DFT results

- amorphous Ga-Zn-O with Ga:Zn = 5:1, Ga atom (neighbours O at 1.82, 1.84, 1.84 and 1.90 Å; H at 2.16 Å; nearest metal Ga at 2.93 Å; 2.16 Å from the defect) at interstitial H (charge 0; as H on metal; nearest metals Zn at 1.9 Å, Ga at 2.2 Å, Ga at 2.8 Å, Ga at 2.9 Å and Ga at 3.0 Å): HSE06 on r2SCAN geometries (remark: a learned potential made the glass; this form is never the stable one in HSE06) integrated s spin density within the atom's PAW sphere -0.005 electrons, p component of the local spin magnetization in the PAW sphere -0.001 electrons, d-projected spin population within the atomic PAW sphere 0.011 electrons
- amorphous indium gallium zinc oxide with an atomic ratio of In:Ga:Zn = 4:2:3, In atom (bonded to 5 O; to 6 O without the defect; 2.60 Å from the defect) at an O vacancy (charge +2; the missing O was bonded to 2 In and 2 Ga; nearest metals Ga at 2.3 Å, In at 2.3 Å, Ga at 2.6 Å, In at 2.6 Å and In at 3.4 Å): LAK on r2SCAN geometries (remark: such values missed their lab check, which had only other elements; a learned potential made the glass; the sign means little, as η is near 1) indium-115 quadrupolar coupling C_Q -298 MHz
- pair of neutral O and La atoms in vacuum, energy: CM frame, scattering: classical, potential: repulsive part, state: lowest found: scalar-relativistic ωB97M-V (remark: not checked against measurements) transport cross section at 100 eV 2.98 Å², transport cross section at 300 eV 1.90 Å², transport cross section at 1000 eV 0.932 Å²
- amorphous HfO2 with 6.7 OH per nm², carrying the product of MoF6 → MoF5* + F* (with one of the surface's O pulled off it and onto the Mo in the product's settled form), reaction MoOF5* + H2 → MoHF5(OH)*, 1.19 nm² cell, gas at 10 Pa: transition-state theory on optB88-vdW//r2SCAN+rVV10 (remark: not checked against measurements; one patch of a glass that a learned potential made; the precursor's own reaction is doubtful; with estimated vibrations) log10 of the rate constant from the adsorbed state in s⁻¹ at 250 °C -8.1
- interstitial O in a stack of monoclinic ZrO2(010) between TiN(001) electrodes with 5.5 more O per nm², 1.8 Å from the electrode's outer plane at interface 2, 9.2×10¹³ per cm²: r2SCAN (remark: one site in one model; the defect moves or rebonds away from this site; includes a wider rearrangement of the stack; only its sign was checked against measurements) shift of the metal/oxide barrier for electrons (positive toward higher effective work function) 0.06 eV
- ZrO2:Ce in the polar orthorhombic phase at 12.5% cation substitution, the dopants filling adjacent (010) cation planes in turn, stress-free Zr28Ce4O64 cell, monodomain, 1 = long axis, 3 = polarization direction with fluorite as the nonpolar reference: r2SCAN+rVV10 (remark: not checked against measurements) piezoelectric stress constant e33 -2.02 C/m², piezoelectric stress constant e31 -1.41 C/m², piezoelectric stress constant e32 -1.75 C/m², piezoelectric stress constant e15 -0.17 C/m², piezoelectric stress constant e24 0.75 C/m²
- α-GeTe, Ru in an interstitial position (Ru_i): r2SCAN+rVV10 (remark: this charge state isn't settled) d_min(Ru–Ge), q = +2 2.53 Å, d_min(Ru–Ge), q = 0 2.44 Å
- amorphous InGaZnO4 generated with a cooling rate of 270 K/ps, In atom (with a share of the trapped electrons; neighbours O at 2.10, 2.16 and 2.25 Å; nearest metal In at 2.81 Å; 2.71 Å from the defect) at interstitial H (charge -1; as a hydroxyl; nearest metals Zn at 2.4 Å, Zn at 2.5 Å, In at 2.7 Å, In at 2.8 Å and Ga at 3.2 Å): HSE06 ΔSCF on r2SCAN geometries (remark: not checked against measurements; a learned potential made the glass; metals trap two of the electrons, and in HSE06 such forms are almost never as stable as charge +1; without the cell's charged background, about 0.2 eV higher per unit of positive charge) In 3d binding energy relative to the average for indium in the defect-free film -0.63 eV